Crystal & Space group & Method & Calculated E$_{gap}$ [eV] \\
\hline
Ga$_{4}$NAs$_{3}$ & Amm2, no. 38 & mBEEF & 0.00 \\